crystal & system & method & remark & result \\
\hline
amorphous Al$_{2}$O$_{3}$ film surface with an areal OH density of 7.2/nm² & reaction O-H* + BuCN → O-(BuCN·H)* (BuCN = pentanenitrile), 1.11 nm² surface unit cell, gas-phase pressure of 10 Pa & transition-state theory on rev-vdW-DF2//r2SCAN+rVV10 & this method missed its lab check on sticking probabilities; a higher saddle may lie on the way; one patch of a glass that a learned potential made; the product can fall back, so it assumes a further step that takes 1 s; the slab has a lower form & log₁₀ of the net reaction rate per surface site (s⁻¹) at 150 °C, side reactions ignored -8.1; log₁₀ of the net reaction rate per surface site (s⁻¹) at 250 °C, side reactions ignored -9.3; log₁₀ of the net reaction rate per surface site (s⁻¹) at 350 °C, side reactions ignored -10.2; log₁₀ of the net reaction rate per surface site (s⁻¹) at 450 °C, side reactions ignored -10.8 \\
amorphous SiO2 with 4.1 OH per nm² & reaction O-[C3H9Si]* + HfI4 → O-HfI3* + [C3H9Si]I at a full inhibitor layer of (dimethylamino)trimethylsilane (bound by SiMe3(NMe2) + H* → SiC3H9* + C2H7N; 2.8 per nm²), 1.45 nm² cell, gas at 10 Pa & transition-state theory on optB88-vdW//r2SCAN+rVV10 & not checked against measurements; one patch of a glass that a learned potential made; the slab has a lower form; with estimated vibrations & log₁₀ of the net reaction rate per surface site (s⁻¹) at 150 °C, side reactions ignored -17.9; log₁₀ of the net reaction rate per surface site (s⁻¹) at 250 °C, side reactions ignored -14.7; log₁₀ of the net reaction rate per surface site (s⁻¹) at 350 °C, side reactions ignored -12.5 \\
Ru(0001) (clean surface) & reaction Ru(tmm)(CO)3 → C7H5O3Ru* + H* (by C-H scission; Ru(tmm)(CO)3 = tricarbonyl(trimethylenemethane)ruthenium) at a full inhibitor layer of hexanethiol (bound by HexSH → C6H13S* + ½ H2; 5.7 per nm²), 1.57 nm² surface unit cell, gas-phase pressure of 10 Pa & transition-state theory on optB88-vdW//r2SCAN+rVV10 & not checked against measurements; from a constrained structure, not a true saddle; the final products' energy is unknown; the inhibitors move aside, over an unknown barrier; with estimated vibrations & log₁₀ of the net reaction rate per surface site (s⁻¹) at 150 °C, side reactions ignored -51.2; log₁₀ of the net reaction rate per surface site (s⁻¹) at 250 °C, side reactions ignored -41.7; log₁₀ of the net reaction rate per surface site (s⁻¹) at 350 °C, side reactions ignored -35.1 \\
bare amorphous HfO2 & reaction HfCl4 → HfCl3* + Cl* at a full inhibitor layer of (dimethylamino)trimethylsilane (bound by SiMe3(NMe2) → SiC3H9* + C2H6N*; 0.8 per nm²), 1.19 nm² cell, gas at 10 Pa & transition-state theory on optB88-vdW//r2SCAN+rVV10 & not checked against measurements; from a constrained structure, not a true saddle; one patch of a glass that a learned potential made; the product can fall back, so it assumes a further step that takes 1 s; with estimated vibrations & log₁₀ of the net reaction rate per surface site (s⁻¹) at 150 °C, side reactions ignored 2.4; log₁₀ of the net reaction rate per surface site (s⁻¹) at 250 °C, side reactions ignored 2.0; log₁₀ of the net reaction rate per surface site (s⁻¹) at 350 °C, side reactions ignored 1.6 \\
β-Si3N4(0001) with 6.0 OH and 6.0 NH per nm² & reaction N-H* + Hf(OtBu)4 → N-Hf(OtBu)3* + tBuOH (Hf(OtBu)4 = tetrakis(tert-butoxo)hafnium), 1.50 nm² cell, gas at 10 Pa & transition-state theory on optB88-vdW//r2SCAN+rVV10 & r2SCAN+rVV10 missed its lab check on sticking probabilities; a higher saddle may lie on the way; the slab has a lower form; with estimated vibrations & log₁₀ of the net reaction rate per surface site (s⁻¹) at 150 °C, side reactions ignored -10.9; log₁₀ of the net reaction rate per surface site (s⁻¹) at 250 °C, side reactions ignored -10.1; log₁₀ of the net reaction rate per surface site (s⁻¹) at 350 °C, side reactions ignored -9.6; log₁₀ of the net reaction rate per surface site (s⁻¹) at 450 °C, side reactions ignored -9.2 \\
W(110) (clean surface) & reaction Mo(CO)6 → Mo(CO)5* + CO* at a full inhibitor layer of trichloro(propyl)silane (bound by Si(nPr)Cl3 → SiC3H7* + 3 Cl*; 1.3 per nm²), 1.48 nm² surface unit cell, gas-phase pressure of 10 Pa & transition-state theory on rev-vdW-DF2//r2SCAN+rVV10 & not checked against measurements; an unconfirmed saddle; the inhibitors move aside, over an unknown barrier; the product can fall back, so it assumes a further step that takes 1 s; with estimated vibrations & log₁₀ of the net reaction rate per surface site (s⁻¹) at 150 °C, side reactions ignored 1.8; log₁₀ of the net reaction rate per surface site (s⁻¹) at 250 °C, side reactions ignored 1.5; log₁₀ of the net reaction rate per surface site (s⁻¹) at 350 °C, side reactions ignored 1.2 \\